Computed values

We ran harmonic phonons in HSE06 (as a correction to r²SCAN's, with PBEsol+U's Born charges) on Mg2MnWO6 in R3 and found that its HSE06 zero-point energy is 69.9 meV per atom, its wavenumber of the softest cell-doubling phonon with the HSE06 hybrid functional (negative when imaginary) is 86 cm^-1, its highest phonon wavenumber from the HSE06 hybrid functional is 836 cm^-1, its O mean force constant ⟨F⟩ from HSE06 is 229 N/m and its average O phonon frequency (HSE06) is 457 cm^-1.